formula; case; method; remark; formation energy of a hydroxyl with two nearby trapped electrons at the most stable site in charge state -1 [eV]
hydrogen interstitial defect in amorphous In-W-Zn oxide of metal composition In:W:Zn = 3:1:2; 155-atom supercell, sample 2, EF at the CBM, referenced to ½H2; HSE; "a learned potential made the glass; not checked against measurements; includes a lasting rearrangement of the glass"; -1.01